Computed values

Task: estimate the r2SCAN+rVV10 result for the point defect Ru_i in cubic In4AsP3 (space group P-43m) (ordered alloy) (remark: the spin is unsure; a lower state may be missing).
Answer: number of singly occupied orbitals in the +2 charge state 0.0, number of singly occupied orbitals in the +1 charge state 3, number of singly occupied orbitals in the 0 charge state 2, Ru local moment for q = +1 (PAW sphere) 1.86 μ_B and Ru local moment for q = 0 (PAW sphere) 1.34 μ_B

Task: estimate the r²SCAN result for F on O's site in ferroelectric LiNbO3 (space group R3c).
Answer: number of singly occupied orbitals in the +1 charge state 0.0 and number of singly occupied orbitals in the 0 charge state 1

Q: What does r²SCAN give for the point defect Rh_Si in diamond cubic silicon (remark: the spin is unsure)?
A: The number of singly occupied orbitals in the +1 charge state is 0.0, the number of singly occupied orbitals in the 0 charge state is 1, the number of singly occupied orbitals in the -1 charge state is 0.0 and the Rh local moment for q = 0 (PAW sphere) is 0.21 μ_B.

Q: What does r2SCAN+rVV10 give for the point defect B_Se in orthorhombic GeAsSe (space group Pnna)?
A: The number of singly occupied orbitals in the +1 charge state is 0.0, the number of singly occupied orbitals in the 0 charge state is 1, the number of singly occupied orbitals in the -1 charge state is 0.0, the number of singly occupied orbitals in the -2 charge state is 1, the number of singly occupied orbitals in the -3 charge state is 0.0 and the B local moment for q = 0 (PAW sphere) is 0.02 μ_B.

Q: What does r²SCAN give for the point defect Ba_Si in sinoite (disilicon dinitride oxide) (remark: the spin is unsure)?
A: The number of singly occupied orbitals in the 0 charge state is 2, the number of singly occupied orbitals in the -1 charge state is 1, the number of singly occupied orbitals in the -2 charge state is 0.0, the Ba local moment for q = 0 (PAW sphere) is 0.00 μ_B and the Ba local moment for q = -1 (PAW sphere) is 0.00 μ_B.

Q: What does r²SCAN give for the point defect As_Cu in cuprite (cuprous oxide) (remark: the spin is unsure)?
A: The number of singly occupied orbitals in the +1 charge state is 1, the number of singly occupied orbitals in the 0 charge state is 2, the number of singly occupied orbitals in the -1 charge state is 1, the number of singly occupied orbitals in the -2 charge state is 0.0, the As local moment for q = +1 (PAW sphere) is 0.21 μ_B and the As local moment for q = 0 (PAW sphere) is 0.41 μ_B.

Q: What does r²SCAN give for the point defect C_i in monoclinic HZO (space group P21) (ordered alloy) (remark: the spin is unsure; a lower state may be missing)?
A: The number of singly occupied orbitals in the +4 charge state is 0.0, the number of singly occupied orbitals in the +2 charge state is 0.0, the number of singly occupied orbitals in the +1 charge state is 1, the number of singly occupied orbitals in the 0 charge state is 0.0, the number of singly occupied orbitals in the -1 charge state is 1 and the number of singly occupied orbitals in the -2 charge state is 0.0.

Q: What does r2SCAN+rVV10 give for the point defect As_i in B3 aluminum antimonide (remark: the spin is unsure; a lower state may be missing)?
A: The number of singly occupied orbitals in the +1 charge state is 0.0, the number of singly occupied orbitals in the 0 charge state is 1, the number of singly occupied orbitals in the -1 charge state is 0.0 and the As local moment for q = 0 (PAW sphere) is 0.12 μ_B.

Task: estimate the r²SCAN result for the point defect Mo_Al in magnesium aluminate spinel (space group Fd-3m) (remark: the spin is unsure).
Answer: number of singly occupied orbitals in the +3 charge state 0.0, number of singly occupied orbitals in the +2 charge state 1, number of singly occupied orbitals in the +1 charge state 2, number of singly occupied orbitals in the 0 charge state 3, number of singly occupied orbitals in the -1 charge state 2 and Mo local moment for q = +2 (PAW sphere) 0.85 μ_B

Q: What does r²SCAN give for the point defect N_O in anatase titanium dioxide?
A: The number of singly occupied orbitals in the +5 charge state is 0.0, the number of singly occupied orbitals in the +4 charge state is 1, the number of singly occupied orbitals in the -1 charge state is 0.0 and the N local moment for q = +4 (PAW sphere) is 0.43 μ_B.

Q: What does r2SCAN+rVV10 give for interstitial As in 2H-MoSe2 (space group P63/mmc) (remark: the spin is unsure; a lower state may be missing)?
A: The number of singly occupied orbitals in the +3 charge state is 0.0, the number of singly occupied orbitals in the +2 charge state is 1, the number of singly occupied orbitals in the -1 charge state is 0.0 and the As local moment for q = +2 (PAW sphere) is 0.25 μ_B.

Q: What does r²SCAN give for the point defect Ru_Cd in zinc-blende cadmium sulfide (space group F-43m) (remark: the spin is unsure)?
A: The number of singly occupied orbitals in the +2 charge state is 0.0, the number of singly occupied orbitals in the +1 charge state is 1 and the Ru local moment for q = +1 (PAW sphere) is 0.67 μ_B.

Task: estimate the r²SCAN result for the point defect Ir_Ga in rhombohedral indium gallium zinc oxide (space group R3m) (remark: the spin is unsure).
Answer: number of singly occupied orbitals in the +3 charge state 3, number of singly occupied orbitals in the +2 charge state 4, number of singly occupied orbitals in the +1 charge state 3, number of singly occupied orbitals in the 0 charge state 2, number of singly occupied orbitals in the -1 charge state 1 and Ir local moment for q = +3 (PAW sphere) 1.39 μ_B

Task: estimate the r2SCAN+rVV10 result for the point defect In_Ge in alpha-germanium telluride.
Answer: number of singly occupied orbitals in the 0 charge state 1, number of singly occupied orbitals in the -1 charge state 0.0 and In local moment for q = 0 (PAW sphere) 0.15 μ_B

Task: estimate the r²SCAN result for the point defect Ti_i in cubic gallium phosphide (remark: the spin is unsure; a lower state may be missing).
Answer: number of singly occupied orbitals in the +3 charge state 1, number of singly occupied orbitals in the +2 charge state 2, number of singly occupied orbitals in the +1 charge state 3, number of singly occupied orbitals in the 0 charge state 2, number of singly occupied orbitals in the -1 charge state 1 and Ti local moment for q = +3 (PAW sphere) 0.69 μ_B

Task: estimate the r²SCAN result for the point defect Ru_i in rutile tin dioxide (space group P42/mnm) (remark: the spin is unsure; a lower state may be missing).
Answer: number of singly occupied orbitals in the +4 charge state 2, number of singly occupied orbitals in the +3 charge state 1, number of singly occupied orbitals in the +2 charge state 0.0, Ru local moment for q = +4 (PAW sphere) 1.51 μ_B and Ru local moment for q = +3 (PAW sphere) 0.83 μ_B

Q: What does r²SCAN give for the point defect Br_C in zinc-blende silicon carbide?
A: The number of singly occupied orbitals in the +3 charge state is 0.0, the number of singly occupied orbitals in the +2 charge state is 1, the number of singly occupied orbitals in the +1 charge state is 0.0 and the Br local moment for q = +2 (PAW sphere) is 0.01 μ_B.

Q: What does r²SCAN give for Na on Ce's site in ceria (CeO2) (space group Fm-3m) (remark: the spin is unsure)?
A: The number of singly occupied orbitals in the +1 charge state is 2, the number of singly occupied orbitals in the 0 charge state is 1, the number of singly occupied orbitals in the -3 charge state is 0.0, the Na local moment for q = +1 (PAW sphere) is 0.00 μ_B and the Na local moment for q = 0 (PAW sphere) is 0.00 μ_B.

Q: What does r²SCAN give for the point defect Ge_C in orthorhombic silicon carbodiimide nitride (space group Aea2)?
A: The number of singly occupied orbitals in the +1 charge state is 1, the number of singly occupied orbitals in the 0 charge state is 0.0, the number of singly occupied orbitals in the -1 charge state is 1, the number of singly occupied orbitals in the -2 charge state is 0.0 and the Ge local moment for q = -1 (PAW sphere) is 0.24 μ_B.

Q: What does r²SCAN give for the point defect C_i in c-boron nitride (remark: the spin is unsure; a lower state may be missing)?
A: The number of singly occupied orbitals in the +2 charge state is 0.0, the number of singly occupied orbitals in the +1 charge state is 1, the number of singly occupied orbitals in the 0 charge state is 0.0, the number of singly occupied orbitals in the -1 charge state is 1, the number of singly occupied orbitals in the -2 charge state is 0.0 and the C local moment for q = +1 (PAW sphere) is 0.06 μ_B.

Q: What does r²SCAN give for the point defect In_Li in ferroelectric lithium tantalate?
A: The number of singly occupied orbitals in the +2 charge state is 0.0, the number of singly occupied orbitals in the +1 charge state is 1 and the number of singly occupied orbitals in the 0 charge state is 0.0.

Task: estimate the r2SCAN+rVV10 result for the point defect S_Te in monoclinic arsenic telluride (at the 4i position with 3 As nearest neighbours at 2.82 Å on average).
Answer: number of singly occupied orbitals in the 0 charge state 0.0 and number of singly occupied orbitals in the -2 charge state 0.0

Q: What does r²SCAN give for P on N's site in β-Si3N4 (space group P63/m) (on the 6h site with 3 Si neighbours at a mean 1.74 Å)?
A: The number of singly occupied orbitals in the +2 charge state is 0.0, the number of singly occupied orbitals in the +1 charge state is 1, the number of singly occupied orbitals in the 0 charge state is 0.0, the number of singly occupied orbitals in the -2 charge state is 0.0 and the P local moment for q = +1 (PAW sphere) is 0.36 μ_B.

Task: estimate the r2SCAN+rVV10 result for the point defect P_In in zinc-blende indium antimonide (remark: a lower state may be missing).
Answer: number of singly occupied orbitals in the +2 charge state 0.0, number of singly occupied orbitals in the +1 charge state 1 and P local moment for q = +1 (PAW sphere) 0.09 μ_B

Q: What does r²SCAN give for Cl on O's site in ZrO2 (space group Pca21) (on the 4a site with 3 Zr + 1 O neighbours at a mean 2.23 Å)?
A: The number of singly occupied orbitals in the +1 charge state is 0.0, the number of singly occupied orbitals in the 0 charge state is 1 and the number of singly occupied orbitals in the -1 charge state is 0.0.

Task: estimate the r2SCAN+rVV10 result for the point defect Cd_W in tungstenite (tungsten disulfide) (space group P63/mmc) (remark: the spin is unsure).
Answer: number of singly occupied orbitals in the -1 charge state 1 and Cd local moment for q = -1 (PAW sphere) 0.01 μ_B

Task: estimate the r²SCAN result for the point defect C_i in alpha-gallium oxide (remark: the spin is unsure; a lower state may be missing).
Answer: number of singly occupied orbitals in the +4 charge state 0.0, number of singly occupied orbitals in the +2 charge state 0.0, number of singly occupied orbitals in the -1 charge state 1, number of singly occupied orbitals in the -2 charge state 0.0 and C local moment for q = -1 (PAW sphere) 0.28 μ_B

Task: estimate the r²SCAN result for the point defect Ti_i in monoclinic GaAl7N8 (space group Cm) (ordered alloy) (remark: the spin is unsure; a lower state may be missing).
Answer: number of singly occupied orbitals in the +4 charge state 0.0, number of singly occupied orbitals in the +3 charge state 1, number of singly occupied orbitals in the +2 charge state 2, number of singly occupied orbitals in the 0 charge state 2, number of singly occupied orbitals in the -1 charge state 1 and number of singly occupied orbitals in the -2 charge state 0.0

Task: estimate the r²SCAN result for the point defect Ni_i in zinc-blende gallium arsenide (space group F-43m) (remark: a lower state may be missing).
Answer: number of singly occupied orbitals in the +1 charge state 1, number of singly occupied orbitals in the 0 charge state 0.0 and Ni local moment for q = +1 (PAW sphere) 0.51 μ_B

Q: What does r²SCAN give for Ta on Y's site in YAG (Y3Al5O12) (space group Ia-3d) (remark: the spin is unsure)?
A: The number of singly occupied orbitals in the +2 charge state is 0.0, the number of singly occupied orbitals in the +1 charge state is 1, the number of singly occupied orbitals in the 0 charge state is 2, the number of singly occupied orbitals in the -1 charge state is 1, the Ta local moment for q = +1 (PAW sphere) is 0.73 μ_B and the Ta local moment for q = 0 (PAW sphere) is 1.40 μ_B.

Q: What does r²SCAN give for interstitial Au in alpha-Al2O3 (space group R-3c) (remark: the spin is unsure; a lower state may be missing)?
A: The number of singly occupied orbitals in the -1 charge state is 0.0.

Task: estimate the r²SCAN result for the point defect Cd_Si in tetragonal GeSi3 (space group P-4m2) (ordered alloy, Wyckoff position 2g with 2 Si and 2 Ge neighbors at an average distance of 2.38 Å).
Answer: number of singly occupied orbitals in the -1 charge state 1, number of singly occupied orbitals in the -2 charge state 0.0 and Cd local moment for q = -1 (PAW sphere) 0.05 μ_B